Simulation summary

* alpha-KrF2 [I4/mmm]: r²SCAN+rVV10 ab-plane effective electron mass 3.6 m_0, conduction-band effective mass along c 0.50 m_0
* CuPbNaS₂ [P2/c]: DFT (r2SCAN) effective mass of electrons along the crystallographic b axis 0.28 m_0, me* at 5° from the ab-plane normal 0.37 m_0, me* (5° from [100]) 0.81 m_0